We ran rev-vdW-DF2 on AlSe (Fm-3m) and found that its density of states within about 0.2 eV of the Fermi level is 0.461 states/eV per atom, its mean Fermi velocity is 8.334 10⁵ m/s and its energy relative to the R3m structure is 263.3 meV/atom.

We ran DFT (LDA) on Ti2N (R-3m) (at 8 GPa) and found that its density of states within about 0.2 eV of the Fermi level is 0.760 states/eV per atom and its mean Fermi velocity is 3.154 10⁵ m/s.